GaAs, O–Si complex (O_{As}–Si_{Ga}), charge -1, spin 1/2, about Cs symmetry, nucleus: As with 4 Ga at 2.43 to 2.53 Å, 2.53 Å from the atom with the most spin, mean of 2 alike by HSE06 hybrid DFT (remark: this charge is never the stable one; the isotropic part lacks core polarization; in a test radical the isotropic part was over 25% off the all-electron value) -> ⁷⁵As isotropic hyperfine coupling constant a_iso 112 MHz, ⁷⁵As anisotropic HFCC (A∥ − A_iso)/2 10.2 MHz